DFT results

According to BLYP, ordered Sn0.5Ge0.5 (11-20) in R-3m, rhombohedral (H-terminated 8.5 Å slab) has an electron affinity of 3.74 eV.
According to DFT (LDA), NaSbTe2 (11-20) in R-3m, rhombohedral (film 6.5 angstroms in thickness) has an electron affinity of 4.47 eV.
According to DFT-PBEsol, thortveitite-type Cd2As2O7 (110) (film 16.4 angstroms in thickness) has an electron affinity of 5.43 eV.
At the DFT-PBE level, the (010) surface of GeSi2N4 in P21/m (7.5 Å film) shows an electron affinity of 4.85 eV.
At the DFT (LDA) level, the (110) surface of zinc-blende HgSe in F-43m (4.3 Å film) shows an electron affinity of 4.30 eV.
According to DFT-HSE06, a two-dimensional structure of Sn2GeSe6 in C2/m, monoclinic (2 ML) has an electron affinity of 5.42 eV.
According to DFT-HSE06, W_Mo in a sheet of MoTe2 (substitution level 1/12) has an electron affinity of 3.50 eV.
At the DFT-PBE level, K2PtH4 (100) in I4/mmm, tetragonal (film 8.5 angstroms in thickness) shows an electron affinity of 2.00 eV.
According to DFT-PBE, TaSiC2 (11-20) in P63mc, hexagonal (film 6.4 angstroms in thickness) has an electron affinity of 4.06 eV.
At the DFT-PBEsol level, BAlAsBi (11-20) in R3m, rhombohedral (film 7.9 angstroms in thickness) shows an electron affinity of 4.26 eV.
According to DFT (LDA), ordered Ge0.25Si0.75 (11-20) in P3m1, trigonal (H-terminated 7.7 Å slab) has an electron affinity of 3.40 eV.
According to PBE0@PBE, CsCl-type KI (110) (film 12.3 angstroms in thickness) has an electron affinity of 1.43 eV. Experimentally, KI (Fm-3m) has an electron affinity of 1.2 eV.